First-principles data

Crystal	System	Theory	Remark	in-plane polar displacement of cations relative to anions at the film centre (magnitude) [angstrom]	Size of the out-of-plane polar shift between the cation and anion sublattices in the middle of the film [angstrom]
a free-standing (112) film of 8 cation layers cut from tetragonal (P42/nmc) ZrO2	indexed on a 3.6 × 3.6 × 5.2 Å cell, at +1.5% biaxial strain, bare	r2SCAN+rVV10	not checked against measurements; it may have no barrier to the lower form; only metastable	0.055	0.000